Calculated properties

When a freestanding 1.04 nm (100) film of cubic ruthenium aluminide (space group Pm3̄m) (7 atomic layers, Al-terminated on both sides, ordered F adlayer of 5.6 atoms/nm² on the top surface) is calculated with PBEsol on rescaled r2SCAN geometries (remark: not checked against measurements), the adsorption energy per F atom relative to ½ F₂ (negative = bound, no ZPE) is -4.46 eV.
We ran DFT-r2SCAN on a free-standing 1.1 nm thick (111) film of Rh (space group Fm-3m) (5 atomic layers, with 8 F atoms/nm² adsorbed in an ordered layer on the top face) (remark: not checked against measurements; for the clean film: magnetic here, unlike the bulk, perhaps spuriously) and found that its adsorption energy per F atom relative to ½ F₂ (negative = bound, no ZPE) is -2.64 eV.
We ran RPBE on rescaled r2SCAN geometries on a freestanding 1.02 nm (100) film of cubic scandium trialuminide (space group Pm3̄m) (5 atomic layers, Al-terminated on both sides, ordered F adlayer of 6 atoms/nm² on the top surface) (remark: not checked against measurements) and found that its adsorption energy per F atom relative to ½ F₂ (negative = bound, no ZPE) is -3.97 eV.
We ran PBEsol on rescaled r2SCAN geometries on a free-standing 1.11 nm thick (111) film of Ir (space group Fm-3m) (5 atomic layers, with 7.8 F atoms/nm² adsorbed in an ordered layer on the top face) (remark: not checked against measurements) and found that its adsorption energy per F atom relative to ½ F₂ (negative = bound, no ZPE) is -2.37 eV.